First-principles data

Q: What does PBEsol give for VTi3Si4 in #47 (+1% (001) biaxial strain)?
A: The mean atomic volume is 13.9 Å^3/atom.

Q: What does HSE06@PBE give for SiZr2GeO8 in #25 (under 2 GPa pressure)?
A: The computed bandgap energy is 3.16 eV.

Q: What does r2SCAN give for TaTi3Si4 in #47?
A: The electronic density of states near the Fermi level (within about 0.2 eV) is 0.528 states/eV per atom.

Task: estimate the PBEsol result for SrPbCuO3 in #44 (under 5 GPa pressure).
Answer: mean atomic volume 13.9 Å^3/atom